Computed values

Hf$_{2}$TiC$_{3}$ in Immm, no. 71
functional: PBEsol
cell volume per atom: 11.5 Å^3/atom

Sr$_{2}$TiSnO$_{6}$ in P4/mmm, no. 123
functional: PBEsol
cell volume per atom: 12.6 Å^3/atom